First-principles data

amorphous InGaZnO4 (cooled at 270 K/ps), Ga atom (bonded to 4 O at 1.81 to 1.87 Å), defect-free, quenched sample 1; LAK on r2SCAN geometries (remark: such values missed their lab check; a learned potential made the glass); ⁷¹Ga QCC (C_Q) -8.0 MHz